First-principles data

When orthorhombic LiFeO₂ [Pmmn] is calculated with r²SCAN+U, the largest local moment is 3.90 μ_B, the μ0M is 0.00 T and the energy of the lowest non-ferromagnetic order relative to the ferromagnetic state is -97 meV per magnetic atom. In experiments on LiFeO2 (tetragonal, I41/amd), the ordered moment is 4.5 μB (for Fe, 77 K). When triclinic Nb₂VO₇ [P1] is calculated with r²SCAN+U+rVV10, the largest local moment is 0.73 μ_B.